Simulation summary

r2SCAN ΔSCF on r2SCAN+rVV10 geometries predicts that a surface Si atom (bonded to 3 Si, and to Cl of the adsorbate; 0.2 Å above the adsorbate-free surface's top heavy atom) beside reacted SiH2Cl2 (split into ClH2Si (on Si) and Cl (on Si)) on bare Si(111), with adatoms and rest atoms (2×2) (coverage 0.65 per nm²) (remark: its lab check passed, but had no case like this; the real surface's full reconstruction is left out; other products may be lower) has a Si 2p3/2 core-level binding energy (CLBE, from the surface's pre-adsorption vacuum level, aligned to one measured peak) of 105.11 eV, a silicon 2p3/2 core-electron binding energy shift (ΔCEBE) from the same level in the substrate of 1.04 eV, an initial-state contribution to the Si 2p3/2 core-level shift relative to the substrate peak of 1.05 eV and a final-state (screening) contribution to the Si 2p3/2 binding energy shift from the substrate line of -0.01 eV.

r2SCAN ΔSCF on r2SCAN+rVV10 geometries gives a surface Si atom (bonded to 3 N, and to Cl of the adsorbate; 0.3 Å below the adsorbate-free surface's top heavy atom; Si-N 1.70 to 1.76 Å, Si-adsorbate Cl 2.08 Å) beside intact adsorbed TaCl5 on bare (0001) face of beta-Si₃N₄ (adsorbate coverage of 0.67 per nm²) (remark: its lab check passed, but had no case like this; the surface is metastable, as it has a lower form; partly dissociated, with a bond stretched by over 18%) a Si 2p3/2 core-level binding energy (CLBE, from the surface's pre-adsorption vacuum level, aligned to one measured peak) of 108.08 eV, a silicon 2p3/2 core-electron binding energy shift (ΔCEBE) from the same level in the substrate of 1.27 eV, an initial-state contribution to the Si 2p3/2 core-level shift relative to the substrate peak of 1.39 eV and a final-state (screening) contribution to the Si 2p3/2 binding energy shift from the substrate line of -0.12 eV.